Computed values

orthorhombic H₄MgSr [Cmc2₁], K replacing Sr (K_Sr), 25% K substitution | r2SCAN | unit cell dimension a 3.996 angstrom | unit-cell edge length b 13.37 angstrom | unit-cell parameter c 5.582 angstrom | average distance from the dopant site to its 10 nearest neighbors 2.768 angstrom | volumetric strain based on volume per atom 0.259 %
tetragonal NiAl (nickel monoaluminide) [I4₁/amd], neutral O interstitial (Oᵢ), periodic cell with 36 atoms | r2SCAN | average DOS within approximately ±0.4 eV of the Fermi level 0.259 states/eV per atom
cubic GaMnRuTa [F4̄3m] | r2SCAN | magnetic moment 0.24 Bohr magnetons per atom
Mg3Zn3S4Te2 [P3m1], As substituting for S (site 2 of 4), 1 in 12 | PBEsol (remark: doubtful) | total spin magnetic moment of the cell 0.361 Bohr magnetons | largest single-site spin moment (m_max) 0.061 Bohr magnetons
cubic boron phosphide(110) surface, film thickness 19.2 Å | PBEsol | surface energy γ 2.21 J/m²
Y2Co2Zn [Immm], (100) surface, 4.0 Å film | PET-OMat-S (machine-learned potential) | surface energy γ 1.14 J/m²
tetragonal Ag₅Ti₂(110) surface [I4/mmm], film thickness 4.1 Å | r2SCAN | surface energy γ 1.40 J/m²
Hf2AuN [P63/mmc], In substituting for Au, 1 in 8 | r2SCAN+D3(BJ)-ATM+SOC | average DOS within approximately ±0.4 eV of the Fermi level 0.354 states/eV per atom
monoclinic Ag₂CdS₃SeSn [Cm], Co replacing Ag (Co_Ag), sublattice concentration 1/8 | HSE06 (remark: doubtful: the moment doesn't fit the electron count, so bands are partly filled on this k-mesh) | calculated width of the largest electronic gap close to E_F 1.048 eV | calculated HOMO-LUMO gap 0.000 eV | total spin magnetic moment of the cell 2.25 Bohr magnetons | largest single-site spin moment (m_max) 2.099 Bohr magnetons
tetragonal Co₂Ti₂Y [I4/mmm], Cu replacing Co (Cu_Co), sublattice concentration 1/10 | HSE06 | substitution energy 0.04 eV
orthorhombic AgHfZn₁₄ [Amm2], neutral vacancy on the Zn sublattice (V_Zn) (next to 1 Ag, 1 Hf and 12 Zn), supercell size: 32 atoms, reference: pure elements | OFR2 (remark: doubtful: it includes the strain energy of another functional's geometry) | formation energy 0.67 eV
Al₂Ir₂La, thin (100)-oriented layer, ~8 Å thick, indexed on the ordered crystal's axes, outermost Al replaced by In | HISS | average DOS within approximately ±0.2 eV of the Fermi level 0.377 states/eV per atom
monoclinic Ge₂O₆V(001) surface [C2/c], film thickness 5.2 Å | HSE06 (remark: doubtful: it includes the strain energy of another functional's geometry) | surface energy γ 1.30 J/m²
rock-salt cadmium(II) sulfide [Fm3̄m], Cr replacing Cd (Cr_Cd), sublattice concentration 1/27 | r2SCAN (remark: doubtful: the moment doesn't fit the electron count, so bands are partly filled on this k-mesh) | total spin magnetic moment of the cell 3.25 Bohr magnetons | largest single-site spin moment (m_max) 3.212 Bohr magnetons
Pt7SnSb2 [I4/mmm], (100) surface, 7.9 Å film | rev-vdW-DF2 | average DOS within approximately ±0.2 eV of the Fermi level 0.546 states/eV per atom
monoclinic Ca₃Ni₇Si₂ [C2/m], Y replacing Ca (Y_Ca) (16-fold site), sublattice concentration 1/9 | HSE06 | average DOS within approximately ±0.4 eV of the Fermi level 0.361 states/eV per atom